First-principles data

crystal; symmetry; method; remark; total magnetic moment per atom [μB/atom]; measured
Ir2LiO6; P321; DFT-r2SCAN; the magnetic order is undecided; 0.0; -
AuMoTi2; P4/mmm; DFT-r2SCAN; -; 0.0; -
GaO9V3; C2/c; r²SCAN+U+rVV10; -; 0.0; -
sibirskite (BCaHO3); -; DFT-r2SCAN; -; 0.0; -
F6MoV; C2/m; DFT-r2SCAN; the magnetic order is undecided; 0.0; -
orthoferrite samarium ferrite; Pnma; DFT-r2SCAN; 4f moments left out; 0.0; saturation moment per atom = 0.0082 μB (orthoferrite, in a saturating field, weak ferromagnetic moment of canted antiferromagnet)
Ag6F12Mg; R-3; DFT-r2SCAN; -; 0.2; -
CrRh3; Pm-3m; DFT-r2SCAN; -; 0.0; -